* thallium hexafluoroantimonate (TlSbF₆) (space group C2/m), (100)-oriented surface, 7.6 Å film: PBEsol CBM depth below vacuum 4.34 eV
* W₂Ca₃N₆(101) surface (space group I4/mmm), 11.4 Å film: r²SCAN CBM depth below vacuum 3.25 eV
* CdZn3Se2Te2 (space group P3m1), (11-20) surface, 4.2 Å film: HSE06 CBM depth below vacuum 2.94 eV
* orthorhombic lanthanum tantalate(110) surface, 3.8 Å film: HSE06 CBM depth below vacuum 1.30 eV
* Cs3Cl2Br (space group P-3m1), (10-10) surface, 12.8 Å film: PBEsol+D3(BJ) CBM depth below vacuum 1.08 eV
* RbLiHgF6 (space group P312), (11-20) surface, 8.1 Å film: r²SCAN (remark: doubtful: the smearing may have much effect on the result) CBM depth below vacuum 7.82 eV
* ordered MgSe₀.₅Te₀.₅(11-20) surface (space group R3m), 10.9 Å film: r²SCAN CBM depth below vacuum 3.10 eV
* Zn₂HgCdTe₄(010) surface (space group Cm), 11.1 Å film: HSE12 CBM depth below vacuum 3.52 eV
* PdRb₂F₆(111) surface (space group Fm-3m), 4.9 Å film: PBEsol CBM depth below vacuum 4.40 eV
* Pb2CdSnSe4 (space group R3m), (11-20) surface, 10.5 Å film: r²SCAN CBM depth below vacuum 4.02 eV
* Zn₂MgO₃(010) surface (space group Cc), 9.6 Å film: r²SCAN CBM depth below vacuum 3.50 eV
* lithium hafnium chloride (Li₂HfCl₆) (space group R-3), nanosheet, 1 layer: LDA CBM depth below vacuum 4.53 eV
* nickel tungstate (NiWO₄) (space group P2/c), (110)-oriented surface, 7.1 Å film: HSE06 (remark: not the ground state) CBM depth below vacuum 5.33 eV
* Ag₂CaLi₂As₂(10-11) surface (space group R-3m), 11.2 Å film: PBEsol CBM depth below vacuum 3.40 eV
* AgLaOSe(100) surface (space group P4/nmm), 10.2 Å film: r2SCAN+D3(BJ)-ATM CBM depth below vacuum 2.59 eV
* NiCs₂Po₂(010) surface (space group Immm), 4.2 Å film: r²SCAN CBM depth below vacuum 3.32 eV
* BiSc₂SbO₈(010) surface (space group Cmmm), 10.4 Å film: r²SCAN CBM depth below vacuum 6.58 eV
* TlCaI₃ (space group P2₁/m), nanosheet, 2 layers: HSE06 CBM depth below vacuum 2.39 eV
* BiCuSF₂(110) surface (space group Cmcm), 11.0 Å film: HISS+SOC CBM depth below vacuum 3.40 eV
* Sb4Se3Te3, sheet: HSE06 (remark: doubtful) CBM depth below vacuum 4.55 eV
* thallium hexachloroplatinate (Tl₂PtCl₆) (space group Fm-3m), (111)-oriented surface, 16.8 Å film: HSE12s CBM depth below vacuum 4.58 eV
* Hg2Zn3Se5 (space group Imm2), (100) surface, 6.2 Å film: LDA CBM depth below vacuum 4.57 eV
* perovskite zinc metagermanate(001) surface (space group Pnma), 10.0 Å film: HSEsol CBM depth below vacuum 5.04 eV
* Sn3Ge2Si (space group Cm), (010) surface, 8.6 Å film, hydrogen-capped: HSE06 (remark: doubtful: this k-mesh is coarse for a metal) CBM depth below vacuum 3.27 eV
* ordered Cd₀.₄Hg₀.₆Te(100) surface (space group Imm2), 9.2 Å film: PBEsol+D3 CBM depth below vacuum 3.95 eV
* AlNaP₂Se₆, neutral V_Al in a sheet, 40-atom cell: HISS CBM depth below vacuum 6.31 eV
* AlGeP(11-20) surface (space group P3m1), 9.8 Å film: HSE06 CBM depth below vacuum 4.54 eV
* RhAgRb₂Cl₆(110) surface (space group Fm-3m), 7.0 Å film: vdW-DF CBM depth below vacuum 5.11 eV
* MnCaF₆(001) surface (space group Fm-3m), 8.1 Å film: PBEsol+U CBM depth below vacuum 5.96 eV
* double perovskite NbLa₂LiO₆(010) surface, 5.8 Å film: HISS CBM depth below vacuum 1.35 eV
* pyrite-type zinc peroxide(110) surface, 5.2 Å film: HSE06 CBM depth below vacuum 3.37 eV
* Bi₂Ba₂S₅(110) surface (space group C2/m), 9.7 Å film: HSE06 CBM depth below vacuum 2.16 eV